Computed values

Crystal & Space group & System & Theory & Remark & Result \\
\hline
ZrSnTe & P4/nmm & lead at the zirconium position, sublattice concentration 1/8 & DFT-PBE & - & density of states within about 0.4 eV of the Fermi level 0.272 states/eV per atom \\
NiAs-type NiBi & P63/mmc & lead at the bismuth position, sublattice concentration 1/16 & DFT-PBE & - & density of states within about 0.4 eV of the Fermi level 0.601 states/eV per atom \\
WReS3Se & P3m1 & phosphorus at the sulfur position (site 1 of 3), 16.7% P doping & DFT-PBE & - & density of states within about 0.4 eV of the Fermi level 0.245 states/eV per atom \\
Ti2CN & R-3m & - & DFT-PBE & - & density of states within about 0.4 eV of the Fermi level 0.311 states/eV per atom \\
PtPdNi2Si4 & Pm & - & DFT-PBEsol & - & density of states within about 0.4 eV of the Fermi level 0.310 states/eV per atom \\
Si7C & P-43m & - & GFN1-xTB (tight binding) & - & density of states within about 0.4 eV of the Fermi level 0.213 states/eV per atom; energy of mixing from C and Si in the Fd-3m structure 172.7 meV/atom \\
NbWS4 & P-6m2 & neutral vacancy on the sulfur sublattice (next to 3 Nb), 24-atom simulation cell & GFN1-xTB (tight binding) & - & density of states within about 0.4 eV of the Fermi level 0.431 states/eV per atom \\
Ni3InBi & P-6m2 & Ga substituting for In, 1 in 6 & DFT-PBE & - & density of states within about 0.4 eV of the Fermi level 0.696 states/eV per atom \\
Hf4CN2 & Cmme & neutral vacancy on the nitrogen sublattice (site 2 of 2), 28-atom simulation cell & DFT-PBEsol & - & density of states within about 0.4 eV of the Fermi level 0.463 states/eV per atom \\
B1 InN & - & oxygen at the nitrogen position, 25% O doping & DFT-PBE & - & density of states within about 0.4 eV of the Fermi level 0.152 states/eV per atom \\
WGe2 & I4/mmm & niobium at the tungsten position, sublattice concentration 1/9 & DFT-PBEsol & - & density of states within about 0.4 eV of the Fermi level 0.289 states/eV per atom \\
Ga3AsSb2 & P3m1 & neutral vacancy on the gallium sublattice (next to 4 Sb), 24-atom simulation cell & DFT-PBEsol & doubtful & density of states within about 0.4 eV of the Fermi level 0.296 states/eV per atom \\
A15 Nb3Pt & Pm-3n & Ti substituting for Nb, 1 in 24 & DFT-PBEsol & - & density of states within about 0.4 eV of the Fermi level 1.011 states/eV per atom \\
Sn3CGe2 & P3m1 & aluminum at the tin position (next to 4 Ge), sublattice concentration 1/12 & optB88-vdW & - & density of states within about 0.4 eV of the Fermi level 0.183 states/eV per atom \\
Nb2SC MAX phase & P63/mmc & nitrogen at the carbon position, sublattice concentration 1/8 & DFT-PBE & - & density of states within about 0.4 eV of the Fermi level 0.462 states/eV per atom \\
HfTi2Zr3N4 & Cm & - & DFT-PBEsol & - & density of states within about 0.4 eV of the Fermi level 0.564 states/eV per atom; energy of mixing from Hf3Zr3N4 and Ti3Zr3N4 in the Cm structure 14.08 meV/atom \\